[ωB97M-V//r²SCAN+rVV10] bulk NiCl2 crystal (space group R-3m), etch reaction NiCl2(s) + DME(g) → NiCl2(DME)(g) (DME = 1,2-dimethoxyethane) (remark: only r2SCAN+rVV10 has a lab check's verdict): energy of the overall reaction per atom removed = 1.09 eV
[rev-vdW-DF2//r²SCAN+rVV10] (11-20) facet of α-AlF3, reaction Al* + 3 F* + Al(CH3)3(g) → Al vacancy + AlF2(CH3)(g) + AlF(CH3)2(g) at a top Al atom (originally bonded to 5 F), A = 1.39 nm² per surface cell (remark: r2SCAN+rVV10 missed its lab check on which materials etch): energy of the overall reaction per atom removed = 3.09 eV
[r²SCAN+rVV10] fluorinated α-Al2O3(0001), with 10.2 F per nm², reaction Al* + 3 F* + Zn(C2H5)2(g) → Al vacancy + AlF2(C2H5)(g) + ZnF(C2H5)(g) at a top Al atom (originally bonded to 3 F and 3 O), in a rebuilt form of the surface, 1.37 nm² cell (remark: this method missed its lab check on which materials etch; the starting site has a lower form; the surface has many rebuilt forms, and lower ones may exist): energy of the overall reaction per atom removed = 5.28 eV
[RPBE//r²SCAN+rVV10] amorphous-phase HfO2, θ(F) = 6.7 nm⁻², reaction Hf* + 4 F* + 4 Zn(C2H5)2(g) → Hf vacancy + Hf(C2H5)4(g) + 4 ZnF(C2H5)(g) at a top Hf atom (originally bonded to 5 F and 1 O), A = 1.19 nm² per surface cell (remark: r2SCAN+rVV10 missed its lab check on which materials etch; one patch of a glass that a learned potential made; the surface is metastable, as it has a lower form): energy of the overall reaction per atom removed = 6.53 eV